Computed values

r²SCAN on r²SCAN+rVV10 geometries predicts that a Si atom (in C4H11NSi; bonded to 2 H and N, and to N of the surface) of the adsorbed product of the step N-SiH2(NEt2)* + H → N-SiH2(NEtCHMe)* + H2 (earlier: SiH2(NEt2)2 binds at N-H and loses NEt2 as HNEt2) on β-Si3N4(0001) surface with 6.0 NH2 and 6.0 NH groups per nm² (adsorbate coverage of 0.67 per nm²) (remark: the product may have lower forms) has a Bader charge of Si (ground state) of 2.87 e, a Bader charge of Si (with the core hole, counting its charge) of 2.46 e and an adsorbate's gain of Bader electrons with the core hole (which overstates the charge transfer) of 0.34.
r²SCAN on r²SCAN+rVV10 geometries gives a surface Si atom (bonded to 4 Ni and Si, and to Cl of the adsorbate; 0.1 Å above the adsorbate-free surface's top heavy atom) beside reacted SiMeCl3 (split into CH3Cl2Si (on Ni and Si) and Cl (on Si)) on clean (010) face of orthorhombic NiSi (Pnma, shortest axis b) (adsorbate coverage of 0.89 per nm²) (remark: the thin slab distorts; the surface is metastable, as it has a lower form; other products may be lower) a Bader charge of Si (ground state) of 0.85 e and a Bader charge of Si (with the core hole, counting its charge) of 0.07 e.
r²SCAN on r²SCAN+rVV10 geometries predicts that a surface Si atom (bonded to F and 2 O, and to C of the adsorbate; 1.2 Å below the adsorbate-free surface's top heavy atom) beside reacted AlMe2Cl (split into CH3AlCl (on O) and CH3 (on Si)) on amorphous SiO2 with 4.1 F per nm² (coverage 0.69 per nm²) (remark: one small patch, and a learned potential made the glass; the surface is metastable, as it has a lower form; other products may be lower) has a Bader charge of Si (ground state) of 3.12 e and a Bader charge of Si (with the core hole, counting its charge) of 3.00 e.
r²SCAN on r²SCAN+rVV10 geometries predicts that a surface Si atom (bonded to H and 2 Si, and to Cl of the adsorbate; 0.1 Å above the adsorbate-free surface's top heavy atom) beside reacted ClF3 (split into Cl (on Si) and 3 × F (on Si)) on H-terminated Si(100)-(2×1) (one H per dimer atom) (adsorbate coverage of 0.85 per nm²) (remark: other products may be lower) has a Bader charge of Si (ground state) of 1.34 e and a Bader charge of Si (with the core hole, counting its charge) of 0.21 e.
r²SCAN on r²SCAN+rVV10 geometries predicts that a surface Si atom (bonded to Ti, and to 2 O of the adsorbate; 0.7 Å above the adsorbate-free surface's top heavy atom) beside reacted RuO4 (split into O3Ru (on Si and Ti) and O (on Si and Ti)) on TiSi2(001) (Strukturbericht C54, clean surface) (adsorbate coverage of 0.64 per nm²) (remark: the thin slab distorts; the surface is metastable, as it has a lower form; other products may be lower) has a Bader charge of Si (ground state) of 1.21 e and a Bader charge of Si (with the core hole, counting its charge) of 0.96 e.
r²SCAN on r²SCAN+rVV10 geometries gives a Si atom (in ClH2Si; bonded to 2 H and Cl, and to O of the surface) of reacted SiH2Cl2 (split into ClH2Si (on O and Zn) and Cl (on Ga)) on bare amorphous InGaZnO4 (coverage 0.86 per nm²) (remark: one small patch, and a learned potential made the glass; other products may be lower) a Bader charge of Si (ground state) of 2.81 e, a Bader charge of Si (with the core hole, counting its charge) of 2.27 e and an adsorbate's gain of Bader electrons with the core hole (which overstates the charge transfer) of 0.34.
r²SCAN on r²SCAN+rVV10 geometries gives a Si atom (bonded to 3 H and N) of gaseous (di-sec-butylamino)silane (SiH3(NsBu2)) (isolated molecule) a Bader charge of Si (ground state) of 2.73 e and a Bader charge of Si (with the core hole, counting its charge) of 2.11 e.
r²SCAN on r²SCAN+rVV10 geometries predicts that a surface Si atom (bonded to 3 Co and 2 Si, and to O of the adsorbate; level with the adsorbate-free surface's top heavy atom) beside intact adsorbed COS on bare CoSi2(111), ending in a Si-Co-Si trilayer (coverage 0.91 per nm²) (remark: at best metastable, as a reacted form is lower) has a Bader charge of Si (ground state) of 1.15 e and a Bader charge of Si (with the core hole, counting its charge) of 0.30 e.
r²SCAN predicts that interstitially incorporated Si in amorphous Ta4N5 (relaxed from the largest voids, site-averaged) (remark: a learned potential made the glass) has a Bader charge of Si (at the easiest hop's saddle) of 1.14 e, a Bader volume of Si (at the easiest hop's saddle) of 12.3 Å³, a magnetic moment of Si (at the easiest hop's saddle) of 0.0 μB and a distance from Si to its nearest atom (at the easiest hop's saddle) of 1.76 Å.
r²SCAN gives the complex formed by a C-for-N substitution and a H interstitial defect (C_N–H_i) in disilicon dinitride oxide (Si2N2O) in No. 36 (charge 0, atom: Si with 1 O at 1.63 Å, 2 N at 1.72 to 1.73 Å and 1 C at 1.82 Å, 1.8 Å from the defect) a Bader charge of Si (ground state) of 3.06 e and a change in the Bader charge of Si (from the perfect crystal) of -0.07 e.
r²SCAN on r²SCAN+rVV10 geometries predicts that a Si atom (bonded to 2 N and 2 C) of intact adsorbed SiMe2(NMe2)2 on adsorbate-free W (110) facet (adsorbate coverage of 0.88 per nm²) (remark: at best metastable, as a reacted form is lower) has a Bader charge of Si (ground state) of 2.88 e.
r²SCAN on r²SCAN+rVV10 geometries gives a Si atom (in C6H19N2Si, which has no bond to the surface; bonded to 2 N and 2 C) of reacted SiMe2(NMe2)2 (turned into C6H19N2Si (with H from the slab, with no bond to the surface)) on ruthenium (0001) bearing a complete H adlayer in the fcc positions (adsorbate coverage of 0.99 per nm²) (remark: other products may be lower; the hole is probably overscreened in this small cell; a charge-transfer final state, so the main line may lie higher) a Bader charge of Si (with the core hole, counting its charge) of 2.30 e and an adsorbate's gain of Bader electrons with the core hole (which overstates the charge transfer) of 0.54.